* Pt2GeSi2 [P-1], neutral Si vacancy (4-fold site), 30-atom cell: r2SCAN+D3(BJ) DOS near E_F (about ±0.4 eV) 0.311 states/eV per atom
* LaTa2N4 [Cmcm], Hf substituting for La, 1 in 6: BEEF-vdW DOS near E_F (about ±0.4 eV) 0.188 states/eV per atom
* Zr2PtGa2 [P4/mbm]: DFT (PBEsol) incompressibility 154 GPa
* ordered CoGa0.75Al0.25(110) surface [P4/mmm], slab thickness = 4.0 Å: SevenNet-0 (machine-learned potential) γ_surf 1.66 J m-2
* CaZnPH [P63mc]: r2SCAN+rVV10 average volume per atom 16.4 Å^3/atom
* silver aluminum sulfide [P3m1], point defect Sn_Al, 1 out of 9: AM05 computed widest DOS gap near the Fermi level E_F 1.069 eV, computed energy gap between occupied and unoccupied states 0.000 eV [experiment: undoped AgAlS2 (chalcopyrite, I-42d): band gap = 3.13 eV]
* V4InAlC2 [P-6m2], point defect In_Al⁰, 32-atom supercell, elemental reference states: r2SCAN meta-GGA E_f 0.67 eV
* Ti2Nb2Mo5 [Immm]: r2SCAN meta-GGA average volume per atom 16.2 Å^3/atom